Simulation summary

| Compound | Functional | Remark | Energy of reaction with all species adsorbed separately [eV] |
|---|---|---|---|
| the reaction IrCl(CO)3* + SiH3* → Ir(CO)3* + SiH3Cl* on Si-terminated IrSi(011) (axes b < a < c) | optB88-vdW//rev-vdW-DF2 | this method puts whole depositions too far uphill | 0.77 |